DFT results

Calculations on Li2ZrTeO6 [R3] with r²SCAN yield a static ε_r of 20.